According to DFT-PBEsol, Cd at the Mg position in Co4Mg3Si4 [I-43m, cubic] (substituted fraction x = 1/12) has a density of states within about 0.4 eV of the Fermi energy of 0.418 states/eV per atom.